Computed values

Bi4TeS3Se2 (P2/m); PBE+D3(BJ); mixing energy relative to Bi2Te2Se and Bi2S2Se in the P2/m structure 43.11 meV atom⁻¹